Cd2TlRb2Br7 [I4/mmm] by r2SCAN+rVV10 => heat of formation -1.3 eV/atom
Bi2AlAu3 [Pm] by r2SCAN => heat of formation -0.1 eV/atom